Calculated properties

Na4PaU3S8 (R-3m) was studied in DFT-r2SCAN, where its energy of formation equals -1.74 eV per atom.